{"compound": "2-atom Sn cluster supported on α-cristobalite SiO2(101) with a single-silanol density of 4.9 nm⁻²", "system": "unreacted with the surface", "method": "r2SCAN+rVV10", "remark": "this method missed its lab check", "energy of the heaped or upright form less the flat-lying form [eV]": 0.13}
{"compound": "a 4-atom Au cluster on Ru(0001)", "system": "unreacted with the surface", "method": "RPBE", "remark": "the same calculation in r2SCAN+rVV10 missed its lab check; a larger cell may hold a lower, longer shape", "energy of the heaped or upright form less the flat-lying form [eV]": 0.49}
{"compound": "W_2 adsorbed on F-for-N substituted TiN(111) (the next N layer fully replaced by F)", "system": "unreacted with the surface", "method": "DFT (PBEsol)", "remark": "the same calculation in r2SCAN+rVV10 missed its lab check; rests on an intact structure that is metastable against reacting with the surface; an idealized termination; the flat form isn't level", "energy of the heaped or upright form less the flat-lying form [eV]": -0.01}
{"compound": "Ru_6 cluster on 1L-WSe2", "system": "unreacted with the surface", "method": "r2SCAN+rVV10", "remark": "this method missed its lab check; its magnetic state differs between methods", "energy of the heaped or upright form less the flat-lying form [eV]": -2.32}
{"compound": "Mo4 cluster adsorbed on the clean (-111) surface of monoclinic HfO2", "system": "unreacted with the surface", "method": "DFT (PBEsol)", "remark": "the same calculation in r2SCAN+rVV10 missed its lab check; the program warned about an electronic state", "energy of the heaped or upright form less the flat-lying form [eV]": 0.09}
{"compound": "a 4-atom Ru cluster on hydroxylated α-Al2O3(0001), with 15.3 bridging OH per nm²", "system": "unreacted with the surface", "method": "r2SCAN+rVV10", "remark": "this method missed its lab check; its magnetic state differs between methods; the flat form isn't level", "energy of the heaped or upright form less the flat-lying form [eV]": -0.29}
{"compound": "Au_6 cluster adsorbed on a freestanding MoS2 monolayer with a top-side S vacancy concentration of 1/16", "system": "unreacted with the surface", "method": "DFT (PBEsol)", "remark": "the same calculation in r2SCAN+rVV10 missed its lab check; only one of the forms has an atom in the vacancy; the flat form isn't level", "energy of the heaped or upright form less the flat-lying form [eV]": -1.50}
{"compound": "Cu_6/GaN(10-10) (clean surface)", "system": "unreacted with the surface", "method": "HSE06+D3(BJ)//r2SCAN+rVV10", "remark": "the same calculation in r2SCAN+rVV10 missed its lab check", "energy of the heaped or upright form less the flat-lying form [eV]": -0.12}